DFT results

We ran rev-vdW-DF2 on NO adsorbed on Al/Cu-terminated θ-CuAl2(101) (remark: this method missed its lab check) and found that its ΔE_ads (negative for stable adsorption) is -3.11 eV and its energy of formation from NH3(g), H2O(g) and H2(g) is 1.10 eV.
We ran HSE06-D3//r2SCAN+rVV10 on H2 adsorbed at the fluorinated (10-10) face of wurtzite ZnO, 11.9 F per square nanometre (adsorbed as the whole molecule, 0.75 per square nanometre) (remark: not checked against measurements; the surface is metastable, as it has a lower form) and found that its binding energy to the surface (negative if bound) is -0.10 eV.
We ran rev-vdW-DF2//r2SCAN+rVV10 on N2O on a free-standing WSe2 monolayer (adsorbed as the whole molecule, 0.66 per square nanometre) (remark: not checked against measurements) and found that its binding energy to the surface (negative if bound) is -0.15 eV.
When Al(C2H5)3 on Al-terminated ZrAl3(110) with the ZrAl₃-type (D0₂₃) structure is calculated with optB88-vdW//rev-vdW-DF2 (remark: the same calculation in rev-vdW-DF2 missed its lab check; some starts fell apart, so it may be short-lived), the ΔE_ads (negative for stable adsorption) is -1.34 eV and the formation energy with Al(s), CH4(g) and H2(g) as reference states is 2.86 eV.
We ran rev-vdW-DF2 on Rh(CH2CHCH2)(CO)2 adsorbed on Si-terminated MnP-type RhSi(011) (axes b < a < c) precovered with 3.8 CH2CHCH2 per nm² (A = 1.58 nm²) (remark: this method missed its lab check on clean surfaces; the layer has a lower arrangement that the search missed) and found that its ΔE_ads (negative for stable adsorption) is -1.72 eV and its weakening of adsorption relative to the clean surface (positive if weaker) is 1.11 eV.
When Rh(acac)(cod) adsorbed on Rh(111) precovered with 15.9 Zn per nm² (1.57 nm² cell, acac: acetylacetonate, cod: 1,5-cyclooctadiene) is calculated with RPBE//rev-vdW-DF2 (remark: the same calculation in rev-vdW-DF2 missed its lab check on clean surfaces), the ΔE_ads (negative for stable adsorption) is 0.52 eV.
We ran r2SCAN+rVV10//rev-vdW-DF2 on Al(CH3CH(CH2)CH3)Cl2(ads) on RuAl(110) terminated by a mixed Al/Ru layer (remark: the same calculation in rev-vdW-DF2 missed its lab check; the slab's lower magnetic state isn't used) and found that its ΔE_ads (negative for stable adsorption) is -2.90 eV and its formation energy referenced to solid Al and gas-phase CH4, HCl and H2 is -2.26 eV.
We ran vdW-DF2 on atomic N adsorbed on bare IrO2(110) (coverage 0.83 per nm²) (remark: the same calculation in r2SCAN+rVV10 missed its lab check; the thin slab distorts; at best metastable, as a reacted form is lower in r2SCAN+rVV10; a bond of the surface opens) and found that its binding energy to the surface (negative if bound) is -3.77 eV and its Ead referenced to 0.5 N2 is 1.34 eV.